NaPdH₂ (P4/mmm, tetragonal) | PBEsol | ρ: 5.10 g/cm^3 | DOS(E_F): 0.13 per eV per atom
RbTl2BSe3 (P21) | r2SCAN+rVV10 | mean atomic volume: 28.5 Å^3/atom
MgPtSn (R3̄m, rhombohedral) | r2SCAN | mean atomic volume: 21.1 Å^3/atom
NaScS2 (R-3m), start: r²SCAN | GW (G0W0 from r2SCAN) | theoretical electronic band gap: 3.41 eV